At the GGA-PBEsol level, B_N in delta-WN (P-6m2) (1 in 18) shows a substitutional energy of -1.2 eV.
At the rVV10 level, the (10-10) surface of U4ReOsAl6 (P-3m1) (9.0 Å film) (remark: doubtful: it includes the strain energy of another functional's geometry) shows a surface energy per unit area of 1.8 J m-2.
At the r²SCAN level, a neutral Ga vacancy (next to 1 N) in Ga2AlN2P (P3m1) (24-atom cell, from the pure elements) shows an E_form of 1.3 eV.
At the r²SCAN level, Ti3RhCo2Ir6 (P2/m) (remark: doubtful: two programs disagree under PBEsol) shows a DOS within ~0.4 eV of EF of 0.822 states/eV per atom.
According to LDA, the BNbO4 (110) surface (F-43m) (5.4 Å film) (remark: doubtful: it includes the strain energy of another functional's geometry) has a surface energy per unit area of 2.2 J m-2.
According to r2SCAN+D4, the Mg2Ga (0001) surface (P6_3/mmc) (14.4 Å film) has a computed band gap of 0.0 eV.
At the GGA-PBEsol level, In3GaSc2P6 (C222) shows a lowest photon energy hν with α ≥ 10 μm⁻¹ of 2.106 eV, a reflectance at 589 nm of 41.52 %, a refractive index at 589 nm of 4.574, a 589 nm extinction coefficient of 0.463, a refractive index at 193 nm of 1.560 and a 193 nm extinction coefficient of 2.066.
According to HSE, the (0001) surface of Au4Zn (R-3m) (11.4 Å film) has a DOS within ~0.2 eV of EF of 0.229 states/eV per atom.